Computed values

Be3Cr (P63/mmc, #194) by r2SCAN → modulus of elasticity in shear 115 GPa, E-modulus 264 GPa
FeTi (Pm-3m, #221) by r2SCAN → modulus of elasticity in shear 117 GPa, E-modulus 295 GPa
TiZn (P4/mmm, #123) by r2SCAN+rVV10 → modulus of elasticity in shear 70 GPa, E-modulus 176 GPa
Al2O5Sn (C2/c, #15) by r2SCAN → modulus of elasticity in shear 133 GPa, E-modulus 335 GPa
Ag3AlLiZn (I4/mmm, #139) by r2SCAN → modulus of elasticity in shear 32 GPa, E-modulus 85 GPa
Rb2LiLaCl6 (P21/c) by r2SCAN+rVV10 → modulus of elasticity in shear 8.9 GPa, E-modulus 24 GPa
F3O3PTi (P-1, #2) by r2SCAN+rVV10 → modulus of elasticity in shear 25 GPa, E-modulus 61 GPa
CdLi2Si (F-43m, #216) by r2SCAN → modulus of elasticity in shear 40 GPa, E-modulus 96 GPa
HgPdSn (F-43m, #216) by r2SCAN → modulus of elasticity in shear 14.1 GPa, E-modulus 39.9 GPa
HfTiMo (P4122) by PBE → modulus of elasticity in shear 29 GPa, E-modulus 80 GPa
BNiV (Pnma, #62) by PBE → modulus of elasticity in shear 164.4 GPa, E-modulus 407 GPa
Ba2PbWO6 (P21/c) by r2SCAN → modulus of elasticity in shear 33.5 GPa, E-modulus 91 GPa
CsPtHg3 (Pm-3m) by r2SCAN+rVV10 → modulus of elasticity in shear 17 GPa, E-modulus 47 GPa
Br4F6Pb5 (I4/mmm, #139) by r2SCAN → modulus of elasticity in shear 18 GPa, E-modulus 47 GPa
N2NiTb2 (I4/mmm, #139) by r2SCAN → modulus of elasticity in shear 90 GPa, E-modulus 226 GPa
CaF2-type Al2Pt by r2SCAN → modulus of elasticity in shear 44 GPa, E-modulus 121 GPa
Au2Gd2Lu (P4/mbm, #127) by r2SCAN → modulus of elasticity in shear 26 GPa, E-modulus 70 GPa
CsCl-type OsZr by PBE → modulus of elasticity in shear 100.7 GPa, E-modulus 260 GPa
CdCl4Na2 (Imma, #74) by r2SCAN → modulus of elasticity in shear 6 GPa, E-modulus 17 GPa
F4Pd (Pna21, #33) by r2SCAN → modulus of elasticity in shear 22.3 GPa, E-modulus 56 GPa
Ca2OSb2Yb2 (I4/mmm, #139) by r2SCAN+rVV10 → modulus of elasticity in shear 39.7 GPa, E-modulus 97.2 GPa
Sc2RuB6 (P6/mmm) by PBE → modulus of elasticity in shear 185 GPa, E-modulus 434 GPa
Cu2Th (P6/mmm, #191) by r2SCAN → modulus of elasticity in shear 31 GPa, E-modulus 84 GPa
AuBaCd (P63/mmc, #194) by r2SCAN → modulus of elasticity in shear 9 GPa, E-modulus 26 GPa